Calculated properties

| Formula | System | Theory | Remark | Result |
|---|---|---|---|---|
| Y,F-codoped polar orthorhombic HfO2 (Pca2₁) with Y on 3.12% of cation sites and F on 1.56% of anion sites | σ = 0, Hf31YO63F SQS (one configuration), homogeneous P reversal through Pbcm, O anions traversing the metal planes | r²SCAN+rVV10 | not checked against measurements | polarization switching barrier 164.2 meV per formula unit; energy of the switched state relative to the initial state, with the dopant sites unchanged -0.1 meV per formula unit; ½ΔP on switching, c-axis component 67.1 μC cm⁻² |
| polar orthorhombic (Pca2_1) ZrO2, Gd on 6.25% of cation sites, Ti on 3.12% of cation sites, compensating O vacancies on 1.56% of O sites | mechanically free, single SQS configuration Zr29Gd2TiO63, uniform polarization flip, spacer layers turn polar and polar layers turn into spacers | r²SCAN+rVV10 | not checked against measurements | polarization switching barrier 19.5 meV per formula unit; energy of the switched state relative to the initial state, with the dopant sites unchanged 7.4 meV per formula unit; ½ΔP on switching, c-axis component 46.7 μC cm⁻² |
| wurtzite GaN with germanium substituted on 12.5% of cation sites and a compensating cation-vacancy concentration of 4.17% of cation sites | unstressed, one Ga40Ge6N48 SQS, uniform polarity inversion across the flat-layer hexagonal state | r²SCAN+rVV10 | not checked against measurements | polarization switching barrier 424.0 meV per formula unit; energy of the switched state relative to the initial state, with the dopant sites unchanged 8.5 meV per formula unit; ½ΔP on switching, c-axis component 134.8 μC cm⁻² |
| polar orthorhombic (Pca21) HfO2 with Al on 6.25% of the cation sites and compensating vacancies on 1.56% of the O sites | (001) film at +2% biaxial strain, one quasi-random Hf30Al2O63 cell, uniform polarization reversal through the tetragonal structure | DFT-LDA | not checked against measurements; the tetragonal structure is no minimum here, so the path may pass by others | polarization switching barrier 40.4 meV per formula unit; energy of the switched state relative to the initial state, with the dopant sites unchanged 33.0 meV per formula unit; ½ΔP on switching, c-axis component 41.4 μC cm⁻² |
| polar orthorhombic (Pca2_1) ZrO2, Y on 12.5% of cation sites, Si on 6.25% of cation sites, compensating O vacancies on 3.12% of O sites | σ = 0, Zr26Y4Si2O62 SQS (one configuration), homogeneous P reversal through Pbcm, O anions traversing the metal planes | DFT-LDA | not checked against measurements | polarization switching barrier 168.1 meV per formula unit; energy of the switched state relative to the initial state, with the dopant sites unchanged 22.0 meV per formula unit; ½ΔP on switching, c-axis component 77.9 μC cm⁻² |
| Mg-Si co-doped wurtzite GaN with 25% Mg and 25% Si on the cation sites | 0 GPa, one Ga24Mg12Si12N48 quasirandom supercell, lowest of the unconstrained ferroelectric switching paths found, 48 formula units | DFT (PBEsol) | not checked against measurements | polarization switching barrier 103.5 meV per formula unit |
| ZrO2:Ce (Pca2₁, Ce on 25% of cation sites) | stress-free, single Zr24Ce8O64 special quasirandom structure, collective polarization reversal through the nonpolar tetragonal intermediate | DFT (r2SCAN) | not checked against measurements; the polar phase is strongly distorted | polarization switching barrier 4.3 meV per formula unit; energy of the switched state relative to the initial state, with the dopant sites unchanged -3.7 meV per formula unit; ½ΔP on switching, c-axis component 35.1 μC cm⁻² |
| polar orthorhombic (Pca2_1) ZrO2, Al on 6.25% of cation sites, Ga on 6.25% of cation sites, compensating O vacancies on 3.12% of O sites | 0 GPa, one Zr28Al2Ga2O62 quasirandom supercell, lowest of the unconstrained ferroelectric switching paths found, 32 formula units | r²SCAN+rVV10 | not checked against measurements; the polar phase is strongly distorted; the saddle is unconfirmed | polarization switching barrier 59.6 meV per formula unit |
| Hf0.5Zr0.5O2 (polar orthorhombic, No. 29) doped with In and Ta on 6.25% and 6.25% of the cation sites respectively | stress-free, single Hf14Zr14In2Ta2O64 special quasirandom structure, collective polarization reversal through the nonpolar tetragonal intermediate | HSE06 on r²SCAN+rVV10 geometries | not checked against measurements | polarization switching barrier 56.3 meV per formula unit |
| ZrO2 (polar orthorhombic, No. 29) doped with Y and Nb on 3.12% and 3.12% of the cation sites respectively | stress-free, single Zr30YNbO64 special quasirandom structure, collective polarization reversal through the nonpolar tetragonal intermediate | DFT-LDA | not checked against measurements | polarization switching barrier 35.3 meV per formula unit; energy of the switched state relative to the initial state, with the dopant sites unchanged -1.6 meV per formula unit; ½ΔP on switching, c-axis component 56.3 μC cm⁻² |
| HfO2:Ce (Pca2₁, Ce on 6.25% of cation sites) | (111)-oriented film at +2% epitaxial strain, biaxial, one Hf30Ce2O64 special quasirandom structure, uniform switching in which polar layers become spacers and vice versa | r²SCAN+rVV10 | not checked against measurements; another path to the same state is lower | polarization switching barrier 59.6 meV per formula unit |
| Mg-Hf co-doped wurtzite AlN with 25% Mg and 25% Hf on the cation sites | 0 GPa, one Al24Mg12Hf12N48 quasirandom supercell, lowest of the unconstrained ferroelectric switching paths found, 48 formula units | DFT (r2SCAN) | not checked against measurements | polarization switching barrier 38.9 meV per formula unit |
| wurtzite ZnO with Sc on 4.17% of the cation sites and compensating vacancies on 2.08% of the cation sites | stress-free, one quasi-random Zn45Sc2O48 cell, lowest unconstrained path found for polarization reversal in 48 formula units | DFT (PBEsol) | not checked against measurements | polarization switching barrier 46.3 meV per formula unit |
| ZrO2 (polar orthorhombic, No. 29) doped with Ga and Ta on 6.25% and 6.25% of the cation sites respectively | stress-free, single Zr28Ga2Ta2O64 special quasirandom structure, collective polarization reversal through the nonpolar tetragonal intermediate | HSE06 on r²SCAN+rVV10 geometries | not checked against measurements | polarization switching barrier 21.1 meV per formula unit |
| polar orthorhombic (Pca21) Hf0.5Zr0.5O2 with Sc on 6.25% of the cation sites and compensating vacancies on 1.56% of the O sites | film orientation (001), biaxial strain 0%, one Hf15Zr15Sc2O63 SQS, switching path: uniform, via tetragonal | DFT-LDA | not checked against measurements | polarization switching barrier 44.4 meV per formula unit; energy of the switched state relative to the initial state, with the dopant sites unchanged 5.7 meV per formula unit; ½ΔP on switching, c-axis component 52.6 μC cm⁻² |
| In-doped wurtzite Al0.83Sc0.17N with In on 8.33% of cation sites | unstressed, one Al36Sc8In4N48 SQS, uniform polarity inversion across the flat-layer hexagonal state | r²SCAN+rVV10 | not checked against measurements | polarization switching barrier 183.8 meV per formula unit; energy of the switched state relative to the initial state, with the dopant sites unchanged 2.8 meV per formula unit; ½ΔP on switching, c-axis component 122.2 μC cm⁻² |